a free-standing ZrO2 slab (parent phase: polar orthorhombic Pca21, orientation: (011), cation layers: 4) (polar axis c, with 1 × (OH⁻ added on the positive face and H⁺ added on the negative face) per 38 Å² cell) was studied in r2SCAN+rVV10 (remark: not checked against measurements; rough, as the bare film leaves this phase), where its reaction energy ΔE per +/− charge pair deposited on the surfaces of the adsorbate-free slab, with H2O as reactant (negative if downhill) equals -0.867 eV.
a free-standing HfO2 slab (parent phase: polar orthorhombic Pca21, orientation: (001), cation layers: 4) (polar axis c, 1×2 cell, with 1 × (O²⁻ added on the positive face and O²⁻ taken off on the negative face) per 52 Å² cell, faces named by its polarization as cut) was studied in LDA on r2SCAN+rVV10 geometries (remark: not checked against measurements; the film left that phase as it relaxed, and what it became depends on the search; rough, as the bare film leaves this phase), where its ΔE per added surface charge pair vs. the bare slab (ΔE < 0 is favorable) equals -0.705 eV.
Within r2SCAN on r2SCAN+rVV10 geometries, an unsupported 2-cation-layer Hf0.5Zr0.5O2 (001) slab cleaved from the tetragonal P42/nmc phase (indexed on a 3.6 × 3.6 × 5.2 Å cell, Hf and Zr in alternate planes, with 2 H2O taken up on each face per 26 Å² cell) (remark: the same calculation in r2SCAN+rVV10 missed its lab check; the film left that phase as it relaxed, and what it became depends on the search; the bare film was held to its symmetry) is found to have a total-energy change on adsorption per H2O added to the pristine slab (negative if stabilizing) of -1.225 eV.